{"formula": "gas-phase dissociative ionization e⁻ + Si(vinyl)3 → Si(vinyl)2 + C2H3⁺ + 2 e⁻", "xc": "B2GP-PLYP-D3(BJ)//ωB97X-D3(BJ)", "remark": "not checked against measurements", "thermochemical threshold at 0 K [eV]": 11.53}
{"formula": "PtCl2⁻ formation by electron attachment to gas-phase PtCl3 with loss of a neutral chlorine atom", "xc": "B2GP-PLYP-D3(BJ)//ωB97X-D3(BJ)", "remark": "not checked against measurements", "thermochemical threshold at 0 K [eV]": -1.67}
{"formula": "gas-phase dissociative electron attachment e⁻ + Si(vinyl)Cl3 → Si(vinyl)Cl2 + Cl⁻", "xc": "r2SCAN-D4//ωB97X-D3(BJ)", "remark": "not checked against measurements", "thermochemical threshold at 0 K [eV]": 1.03}
{"formula": "the gas-phase ion-pair formation e⁻ + VCp2 → VCp⁺ + Cp⁻ + e⁻", "xc": "B2GP-PLYP-D3(BJ)//ωB97X-D3(BJ)", "remark": "not checked against measurements", "thermochemical threshold at 0 K [eV]": 8.93}
{"formula": "the gas-phase dissociative ionization e⁻ + Fe(CO)4(SMe2) → Fe(CO)4⁺ + Me2S + 2 e⁻", "xc": "r2SCAN-D4//ωB97X-D3(BJ)", "remark": "not checked against measurements; the double hybrid and the other functionals disagree; a ground state's spin is unsure", "thermochemical threshold at 0 K [eV]": 9.17}
{"formula": "gas-phase electron-impact dissociative ionization TaCl(NH2) + e⁻ → Cl⁺ + Ta(NH2) + 2e⁻", "xc": "r2SCAN-D4//ωB97X-D3(BJ)", "remark": "not checked against measurements; a ground state's spin is unsure", "thermochemical threshold at 0 K [eV]": 18.14}
{"formula": "gas-phase dissociative electron attachment e⁻ + V(O)Me2 → V(O)Me + CH3⁻", "xc": "B2GP-PLYP-D3(BJ)//ωB97X-D3(BJ)", "remark": "not checked against measurements", "thermochemical threshold at 0 K [eV]": 2.68}
{"formula": "polar dissociation of an isolated NbF5 molecule to NbF4⁺ and F⁻ by electron impact", "xc": "ωB97M-V//ωB97X-D3(BJ)", "remark": "not checked against measurements", "thermochemical threshold at 0 K [eV]": 10.15}